Computed values

According to HSE06, a film, in (11-20) orientation, of HgSnBi2 (about 9 Å thick ({110} on the underlying cubic axes)) has a theoretical bandgap of 0.00 eV.

According to HSE06, the (101) surface of Sr2BiF2 in I4/mmm (3.9 Å film) has a theoretical bandgap of 0.00 eV.

According to HSE06, a film, in (0001) orientation, of Co3Pd (about 8 Å thick, with W for the outermost Pd) has a theoretical bandgap of 0.00 eV.

According to optPBE-vdW, δ-Pd2Al3 in P-3m1 has a theoretical bandgap of 0.00 eV.